At the B2GP-PLYP-D3(BJ)//ωB97X-D3(BJ) level, the gas-phase dissociative ionization e⁻ + AlOBr → AlBr + O⁺ + 2 e⁻ (remark: not checked against measurements) shows a thermochemical threshold energy at 0 K of 18.05 eV.